DFT results

Formula, Symmetry, System, Method, Remark, Result
tetragonal La2Zn3Al5, "P4mm, tetragonal", non-spin-polarized, DFT (r2SCAN), -, E_form -0.50 eV atom⁻¹
trigonal MnTi3Cl8, "P-3m1, trigonal", -, r2SCAN+U+rVV10, -, calculated direct band gap 1.74 eV
CuPd4O5, Ama2, temperature: 300, Boltzmann equation in r2SCAN+U, without scattering by electrons or spins, "mean phonon thermal conductivity κph at 300 K calculated using r2SCAN with a Hubbard U correction 47.4 W m⁻¹ K⁻¹; smallest principal value of the lattice thermal conductivity tensor at 300 K from the Boltzmann transport equation with r²SCAN+U 40.25 W m⁻¹ K⁻¹; ratio of κph along the most conductive direction to that along the least conductive (300 K, Boltzmann equation, r²SCAN+U) 1.30"
rhombohedral HfGeS3, "R3c, rhombohedral", -, G0W0 with spin-orbit coupling, -, calculated E_gap 1.58 eV
cubic Mn7Ni4Al5, "P-43m, cubic", -, DFT (r2SCAN), -, E_form -0.34 eV atom⁻¹
monoclinic Ag3In8Ga(2 0 1) slab, "C2, monoclinic", -, DFT (r2SCAN), -, surface energy γ 0.61 J/m^2
tetragonal Fe5Ni4Al, "P4/m, tetragonal", -, DFT (r2SCAN), -, largest site-resolved magnetic moment 3.03 Bohr magnetons; saturation magnetization 1.71 T; absolute DOS spin polarization at EF 54 %; magnetic energy difference ΔE = E_other − EFM (lowest-energy other order) 60 meV per magnetic atom
orthorhombic ScMo2C2H, "Immm, orthorhombic", -, DFT (PBEsol), -, V/N 10.4 Å^3/atom